Na2LaYS4 in I-4m2; PET-MAD-S 1.6 (machine-learned potential); elastic stiffness coefficient c44: 28.39 GPa; polycrystalline Poisson's ratio ν (Hill average): 0.234; longitudinal sound velocity vl (polycrystalline): 5.194 km s⁻¹; polycrystalline transverse sound velocity: 3.061 km s⁻¹; Debye characteristic temperature from elastic data: 350.9 K
Cr3Ir in Pm-3m; BEEF-vdW; elastic stiffness coefficient c44: 148.9 GPa; polycrystalline Poisson's ratio ν (Hill average): 0.325; longitudinal sound velocity vl (polycrystalline): 5.988 km s⁻¹; polycrystalline transverse sound velocity: 3.050 km s⁻¹; Debye characteristic temperature from elastic data: 437.8 K [lab value: Cr3Ir (A15, Pm-3n): Debye temperature = 449 K]